W2SiP (P4mm); RPA@r2SCAN; energy of formation -0.24 eV/atom
barium palladium silicide (BaPdSi₃) (I4mm); r2SCAN+SOC; energy of formation -0.50 eV/atom
cadmium zinc mercury selenide (Cd₄ZnHgSe₆) (P1); PET-OMat-S+D3(BJ) (machine-learned potential); energy of formation -0.49 eV/atom
TaRuCoZn (F-43m); DFT-PBEsol; energy of formation -0.30 eV/atom
intermetallic Pd₂CuAl₃ (P-3m1); DFT-r2SCAN; energy of formation -0.69 eV/atom
ZrNi2Zn3 (P6/mmm); PET-OMat-S (machine-learned potential); energy of formation -0.34 eV/atom
Hg₅Se₄Te (R3m); PET-OMat-S (machine-learned potential); energy of formation -0.18 eV/atom
magnesium iridium phosphide (MgIrP) (P-6m2); RPA@r2SCAN; energy of formation -0.46 eV/atom
MgPSbSi (Cc); PBEsol+SOC (remark: doubtful: it includes the strain energy of another functional's geometry); energy of formation -0.19 eV/atom
intermetallic CaAg₂In (Fm-3m); vdW-DF-cx; energy of formation -0.31 eV/atom
Ag₆AsPS₈ (Pm); PET-MAD-S 1.6 (machine-learned potential); energy of formation -0.23 eV/atom
PtS₄Se₂Ti₂ (P3m1); optB88-vdW (remark: doubtful: it includes the strain energy of another functional's geometry); energy of formation -1.08 eV/atom